DFT results

r2SCAN0 predicts that ordered Hf$_{0.25}$Ti$_{0.75}$O$_{2}$ [Cmmm, orthorhombic] (keeping the GeTi$_{3}$O$_{8}$ lattice) has a calculated bandgap energy of 4.79 eV. PBE+D3(BJ) predicts that CdMgZn2Te4 [Pmm2] has a calculated direct gap E$_{g}$,dir of 1.343 eV. PET-OMAD-S+D3(BJ) (machine-learned potential) gives PtHfS$_{4}$ [P2/m, monoclinic] a bulk elastic modulus of 51 GPa. HSE06 predicts that Ge5SnN8 [Pm] (+0.5% biaxial strain in the (100) plane) has a calculated direct gap E$_{g}$,dir of 2.669 eV.